## exchange reaction Nb(C2H5)F4(g) + Zn(C2H5)2(g) → Nb(C2H5)2F3(g) + Zn(C2H5)F(g)
ωB97X-D3(BJ) results
first reactant's reacting Nb–F bond length: 1.85 angstrom
Mayer bond order (MBO) of the reactive Nb–F bond in the first reactant: 0.94
first reactant's Hirshfeld charge on niobium: 1.04 e
d(Zn–C) of the reacting bond in the second reactant: 1.96 angstrom
Zn-C Mayer BO (reacting bond, reactant 2): 0.97
Hirshfeld charge on Zn in the second reactant: 0.48 e